Calculated properties

HfTaO4 (space group P2/m) by r2SCAN+rVV10 (remark: doubtful: it includes the strain energy of another functional's geometry) -> heat of formation -3.1 eV/atom